DFT results

[r2SCAN+rVV10] BrCoSe [P-1], bismuth-on-selenium substitution, on 1 of 12 sublattice sites: length of lattice vector a = 3.453 Å, length of lattice vector b = 6.196 Å, c-axis lattice parameter = 6.250 Å, average distance from the impurity site to the 3 nearest atoms = 2.552 Å, ΔV/V (per-atom volumes) = 1.195 %
[r²SCAN] Pb6Se2SnTe5 [I4mm], arsenic-on-tellurium substitution (site 1 of 5), 20% As doping: length of lattice vector a = 4.472 Å, c-axis lattice parameter = 44.66 Å, average distance from the impurity site to the 6 nearest atoms = 3.093 Å, ΔV/V (per-atom volumes) = -4.361 %
[r²SCAN] TiZnGa [P-6m2]: length of lattice vector a = 4.199 Å, c-axis lattice parameter = 2.959 Å
[HSE] KAgCO3 [Ibca], S substituting for O (4-fold site), 1 in 12: length of lattice vector a = 5.932 Å, length of lattice vector b = 6.375 Å, c-axis lattice parameter = 20.69 Å, mean distance between the dopant and the closest atom = 1.776 Å, ΔV/V (per-atom volumes) = 7.277 %
[r²SCAN] TiIn2 [Cmmm]: length of lattice vector a = 4.261 Å, length of lattice vector b = 13.12 Å, c-axis lattice parameter = 4.342 Å, crystal density = 7.591 g/cc, average nearest-neighbor distance ⟨dNN⟩ = 2.945 Å, minimum atomic pair distance r_min = 2.881 Å
[r²SCAN] MgO3V [Cmcm], phosphorus-on-magnesium substitution, on 1 of 6 sublattice sites: length of lattice vector a = 5.262 Å, length of lattice vector b = 10.00 Å, c-axis lattice parameter = 5.258 Å, average distance from the impurity site to the 5 nearest atoms = 2.129 Å, ΔV/V (per-atom volumes) = -0.465 %
[GGA-PBEsol] BaSr2Zn, (110) film, about 8 Å thick (on the ordered crystal's own axes): length of lattice vector a = 5.592 Å, length of lattice vector b = 10.43 Å, average nearest-neighbor distance ⟨dNN⟩ = 3.486 Å, vertical distance between the top and bottom atoms = 6.261 Å
[HSE] Sr2SnO4 [Cmce], Hf substituting for Sr, 1 in 8: length of lattice vector a = 5.880 Å, length of lattice vector b = 12.65 Å, c-axis lattice parameter = 5.751 Å, ΔV/V (per-atom volumes) = 2.936 %
[GGA-PBEsol] Rh4Co [C2/m]: length of lattice vector a = 4.591 Å, length of lattice vector b = 2.647 Å, c-axis lattice parameter = 10.80 Å, crystal density = 12.02 g/cc, average nearest-neighbor distance ⟨dNN⟩ = 2.589 Å, mean interatomic distance between cobalt and its 12 nearest neighbouring atoms = 2.600 Å
[r²SCAN] Cl5InLa4 [P-1]: length of lattice vector a = 4.079 Å, length of lattice vector b = 9.049 Å, c-axis lattice parameter = 9.398 Å
[r²SCAN] SrWO4 (strontium tungstate) [C2/c], iron-on-tungsten substitution, on 1 of 4 sublattice sites: length of lattice vector a = 7.607 Å, length of lattice vector b = 12.03 Å, c-axis lattice parameter = 5.381 Å, average distance from the impurity site to the 4 nearest atoms = 1.646 Å, ΔV/V (per-atom volumes) = -1.134 %
[r²SCAN] Ge2LaPtRh [P4/nmm]: length of lattice vector a = 4.304 Å, c-axis lattice parameter = 10.26 Å, crystal density = 10.18 g/cc, average nearest-neighbor distance ⟨dNN⟩ = 2.664 Å, minimum atomic pair distance r_min = 2.499 Å
[r²SCAN] CdSc2 [Fmmm]: length of lattice vector a = 4.565 Å, length of lattice vector b = 4.566 Å, c-axis lattice parameter = 13.23 Å, crystal density = 4.873 g/cc, average nearest-neighbor distance ⟨dNN⟩ = 3.112 Å, mean interatomic distance between cadmium and its 12 nearest neighbouring atoms = 3.151 Å
[r²SCAN] C2In2VZr3 [P3m1], phosphorus-on-carbon substitution (next to 3 V and 3 Zr), on 1 of 8 sublattice sites: length of lattice vector a = 3.329 Å, c-axis lattice parameter = 14.63 Å, average distance from the impurity site to the 6 nearest atoms = 2.444 Å, ΔV/V (per-atom volumes) = 2.531 %
[HSE] CaGe2O5 [P-1], Ti substituting for Ge (site 2 of 3), 1 in 12: length of lattice vector a = 5.446 Å, length of lattice vector b = 5.545 Å, c-axis lattice parameter = 6.948 Å, average distance from the impurity site to the 6 nearest atoms = 1.947 Å, ΔV/V (per-atom volumes) = 0.963 %
[r²SCAN] Au2SrZn2 [I4/mmm], cadmium-on-zinc substitution, 10% Cd doping: length of lattice vector a = 4.271 Å, c-axis lattice parameter = 11.85 Å, average distance from the impurity site to the 4 nearest atoms = 2.758 Å, ΔV/V (per-atom volumes) = 1.335 %